Computed values

crystal & space group & method & remark & top optical phonon [cm⁻¹] \\
\hline
Al5Co2MnPtCu & Pm & PET-OMat-S (machine-learned potential) & without LO-TO splitting & 379 \\